[HISS] ordered Pt3Si0.5Ge1.5 (C2/m, monoclinic): theoretical band gap = 0.00 eV
[DFT-PBEsol] GaAgMg2S4 (I-42m, tetragonal): min. optical phonon freq. at Γ (imag. as negative) = 60.40 1/cm, mean clamped-ion dielectric constant = 5.448, static refractive index n(0) averaged over directions = 2.334, optical birefringence (extraordinary minus ordinary) = -0.078
[rev-vdW-DF2] Cu2Se (C2/m): density of states within about 0.2 eV of the Fermi energy = 0.189 states/eV per atom
[PBEsol+SOC] K2CuIrH6 (P-3m1), -0.5% biaxial strain in the (0001) plane: strain-induced change in total energy = 0.117 meV atom⁻¹, avg. in-plane stress (+ = tension) = -0.278 GPa
[DFT-r2SCAN] PbCoF6 (R-3, rhombohedral): elastic stiffness coefficient c13 = 26.41 GPa, elastic stiffness coefficient c33 = 74.04 GPa, elastic stiffness coefficient c44 = 42.11 GPa, largest on-site spin moment = 2.744 μB, ν_VRH = 0.153, longitudinal sound velocity vl (polycrystalline) = 3.180 km s⁻¹
[DFT-PBEsol] Pt4MoTa (Pmmm, orthorhombic): volume per atom = 15.2 A^3/atom
[DFT-HSE06] ordered Ta1.5Nb0.5W (Cmm2, orthorhombic): density of states within about 0.2 eV of the Fermi energy = 0.785 states/eV per atom
[vdW-DF-cx] clinoenstatite-type MgGeO3 (remark: doubtful: it includes the strain energy of another functional's geometry): heat of formation = -2.22 eV atom⁻¹; vs experimental value: MgGeO3 (phase not stated): formation enthalpy = -1208.3 kJ/mol (298 K)
[EV93] Tl2MgF4 (I4/mmm): me* = 0.46 m0
[r²SCAN+SOC] GaPt2Sr2 (C2/m, monoclinic): theoretical band gap = 0.00 eV
[DFT-r2SCAN] HfZn2O4 (Cmmm, orthorhombic): a-axis length = 5.726 Å, b = 8.987 Å, c-axis length = 3.225 Å, volumetric mass density = 7.468 g/cm3, average nearest-neighbour interatomic distance = 1.967 Å, avg. distance from Zn to its 4 NNs = 1.981 Å
[SG4] Tl2LaAcSe2S2 (P2/m, monoclinic): theoretical band gap = 1.69 eV